1. amorphous InGaZnO4 of low density (4.75 g/cm³), In atom (bonded to 5 O; 3.90 Å from the defect) at interstitial H (charge +1; as a hydroxyl; nearest metals Zn at 2.4 Å, In at 2.5 Å, Zn at 2.6 Å, Ga at 3.3 Å and Ga at 3.7 Å): DFT-r2SCAN (remark: not checked against measurements; a learned potential made the glass; without the cell's charged background, about 0.2 eV higher per unit of positive charge; with the core hole its sign may differ) initial-state In 1s core-level shift (CLS) from the mean In binding energy in the defect-free film -0.39 eV, defect-induced initial-state shift in the In 1s binding energy of the same atom 0.06 eV